ordered Sn0.5Ge0.5Se (P2_1/m, no. 11), 2D form, 2 layers
functional: rev-vdW-DF2
conduction-band effective mass: 0.20 mₑ